First-principles data

Q: What does r2SCAN give for N substituting for O (site 1 of 3) in LaIrO5 (space group C2/c) (10% N)?
A: The lattice parameter along the a axis is 9.250 Å, the b lattice parameter is 6.670 Å, the c-axis length is 7.522 Å, the average distance from the dopant site to its 2 nearest neighbors is 1.814 Å and the relative change in volume per atom is -0.271 %.

Task: estimate the r2SCAN result for Ge substituting for P (site 3 of 3) in In5GaP3As3 (space group Pmm2) (1 in 6) (remark: doubtful).
Answer: substitution energy 1.47 eV

Task: estimate the PBEsol result for BaVNiP₂ (100) (space group I-4m2) (slab thickness = 5.8 Å).
Answer: magnetic moment per atom 0.26 μB per atom

Task: estimate the r2SCAN result for Y₃MnAl₃Si₂ (space group P-62m) (remark: not the ground state).
Answer: density of states within about 0.4 eV of the Fermi energy 0.439 states/eV per atom, spin polarization near the Fermi level -18.76 % and largest atomic spin magnetic moment 3.137 Bohr magnetons

Q: What does PBEsol give for a (100) film of PdNi₄ (film thickness ~7 Å, {211}-oriented with respect to the parent cubic axes, Co in place of the outermost Ni)?
A: The average distance from each atom to its closest neighbor is 2.391 Å, the vertical distance between the top and bottom atoms is 6.097 Å and the distance from a substituent to the closest unsubstituted atom of the slab is 2.334 Å.

Q: What does BEEF-vdW give for a neutral Ca interstitial in Ca2Cu3ZnGe4 (space group P-4m2) (30-atom cell, from the pure elements) (remark: doubtful: it includes the strain energy of another functional's geometry)?
A: The formation enthalpy is 3.26 eV.

Q: What does vdW-DF2 give for YHfIr₂ (space group P4/mmm)?
A: The minimum optical phonon frequency ω_min at the Γ point (imaginary modes negative) is 68.58 cm-1.

Task: estimate the r2SCAN result for Ru₄RhAl₅ (space group P4/mmm).
Answer: density of states within about 0.4 eV of the Fermi energy 0.615 states/eV per atom

Task: estimate the HSE06 result for SrCoGe₂ (11-20) (space group R-3m) (slab thickness = 4.0 Å) (remark: doubtful: it includes the strain energy of another functional's geometry).
Answer: surface energy γ 0.76 J/m2

Q: What does optB86b-vdW give for Ti₃Sn (space group Pm-3m)?
A: The density of states within about 0.4 eV of the Fermi energy is 1.524 states/eV per atom.

Task: estimate the HSE06 result for Au₄Ag₄GaSn (space group C2).
Answer: density of states within about 0.4 eV of the Fermi energy 0.235 states/eV per atom and Au₂Ag₂Ga–Au₂Ag₂Sn mixing energy (C2/c endmembers as reference) 5.948 meV atom⁻¹

Q: What does r2SCAN give for Mn_V in HfVGa (space group I4/mmm) (1 out of 10)?
A: The substitution energy is 0.52 eV.

Q: What does r2SCAN give for In_Ag× (5-fold site) in La₂Ag₃Zn₄In (space group P-4m2) (30-site supercell)?
A: The average outward displacement of the defect's nearest neighbors is 0.126 Å and the largest displacement magnitude among host-lattice atoms is 0.187 Å.

Task: estimate the PBEsol result for Al_Ga in Ta₂MoGa (space group P4/mmm) (1 out of 8).
Answer: substitution energy 0.13 eV

Task: estimate the LDA result for In2PbF4 (space group I4/mmm).
Answer: V/N 17.6 Å^3/atom

Task: estimate the HISS result for Pb₃CdSeTe₃ (010) (space group Cm) (slab thickness = 4.4 Å).
Answer: theoretical energy band gap 2.42 eV

Task: estimate the HISS result for rutile MgF₂ (110) (space group P4₂/mnm) (slab thickness = 9.8 Å).
Answer: theoretical minimum direct band gap 9.322 eV
In experiments on bulk MgF2 (P42/mnm), the band gap is 12.0 eV.

Q: What does HSE06+D3(BJ) give for v_Se× (site 1 of 3) in TiPtSe₃Te (space group P3m1) (24-site supercell) (remark: doubtful: the average over energy may be far from the value at the Fermi level itself, and can even change the other way)?
A: The density of states within about 0.4 eV of the Fermi energy is 0.216 states/eV per atom.

Task: estimate the r2SCAN result for v_In× (site 1 of 2) in In₃Sn (space group P4/mmm) (32-atom simulation cell, In-rich chemical potentials) (remark: doubtful).
Answer: formation enthalpy 0.22 eV

Task: estimate the r2SCAN result for the (101) surface of MgZrN2 (space group I41/amd) (16.0 Å film).
Answer: VBM depth below vacuum 4.32 eV

Q: What does rev-vdW-DF2 give for a sheet of W3MoS8 (space group Pm) (2 layers) (remark: doubtful)?
A: The conduction band minimum below the vacuum level is 4.26 eV.

Task: estimate the PBEsol result for Ga₆P₂As₃Sb (space group Cm).
Answer: theoretical energy band gap 0.28 eV

Q: What does vdW-DF-cx give for Lu₂O₂Se (11-20) (space group P6₃/mmc) (slab thickness = 7.4 Å) (remark: doubtful: it includes the strain energy of another functional's geometry)?
A: The surface energy γ is 1.30 J/m2.

Task: estimate the r2SCAN result for Re substituting for Si in Ni2SiO4 (space group Fd-3m) (1 in 8) (remark: doubtful: two programs disagree under PBEsol).
Answer: average distance from the dopant site to its 4 nearest neighbors 1.873 Å

Task: estimate the PBEsol result for Ru_Hf in hafnon (HfSiO₄) (1 out of 8).
Answer: cell spin magnetic moment 4 Bohr magnetons and largest atomic spin magnetic moment 2.441 Bohr magnetons

Q: What does SevenNet-l3i5 (machine-learned potential) give for Y₅AuSe₄ (space group I4/m)?
A: The bulk elastic modulus is 59 GPa.

Q: What does PET-OMat-S (machine-learned potential) give for v_Al× (next to 4 P) in GaAl₃P₃Sb (space group P3m1) (32 atoms per supercell, pure elements as reference)?
A: The formation enthalpy is 3.95 eV.

Task: estimate the HSE06 result for v_In× (site 1 of 6) in In₆AlAs₄Sb₃ (space group R3m) (42-site supercell) (remark: doubtful).
Answer: cell spin magnetic moment 0.500 Bohr magnetons and largest atomic spin magnetic moment 0.274 Bohr magnetons

Task: estimate the MS-B86bl result for a (001) film of ZrTiSn (about 8 Å thick, orientation given in the ordered crystal's axes, with lead in place of the outermost tin).
Answer: density of states within about 0.2 eV of the Fermi energy 1.386 states/eV per atom

Q: What does HSE12s give for a sheet of MnPSe₄ (space group C2/m) (1L) (remark: doubtful)?
A: The workfunction is 5.50 eV.

Task: estimate the LDA result for Si_C× in SnSi₁₀C (space group Pm) (72 atoms per supercell, pure elements as reference) (remark: doubtful: it includes the strain energy of another functional's geometry).
Answer: formation enthalpy -1.98 eV

Q: What does HSE06 give for v_S× (next to 2 Cd and 2 Mg) in MgCd₃S₂Se₂ (space group Amm2) (32 atoms per supercell, pure elements as reference)?
A: The formation enthalpy is 3.63 eV.